optB88-vdW//rev-vdW-DF2 gives the reaction Mo((CH3)3CN)2(N(CH3)2)2* + O* → Mo((CH3)3CN)2(CH3NCH2)(N(CH3)2)* + OH* on Mo(110) precovered with 9.1 O per nm² (1.75 nm² cell) (remark: the same calculation in rev-vdW-DF2 missed its lab check on clean surfaces' barriers; the layer rearranges into a higher form than its reference, and a lower one may exist) an activation barrier from the separately adsorbed reactants of 1.43 eV.
RPBE//rev-vdW-DF2 gives the reaction Ru(acac)3* + O* → Ru(acac)2* + CH3C(O)2CHC(CH3)O* on Ru(0001) precovered with 5.0 O per nm² (1.59 nm² cell, acac: acetylacetonate) (remark: the barrier may be far too high, as the path may not begin at the reactant's lowest pose; the barrier may be too low, as DFT didn't follow the whole path; DFT didn't follow the whole path) an activation barrier from the separately adsorbed reactants of 1.93 eV.
r2SCAN+rVV10//rev-vdW-DF2 predicts that the reaction RhCp(CO)2* + O* → Rh(CO)2* + cyclo[CH(O)CHCHCHCH]* on Rh(111) (remark: the same calculation in rev-vdW-DF2 missed its lab check; only an estimate, as no saddle converged; the slab's lower magnetic state isn't used) has an activation barrier from the separately adsorbed reactants of 1.91 eV.
r2SCAN+rVV10//rev-vdW-DF2 predicts that *CH3 + *O → *CH2 + *OH on Ir(111) (remark: the same calculation in rev-vdW-DF2 missed its lab check) has an activation barrier from the separately adsorbed reactants of 1.47 eV.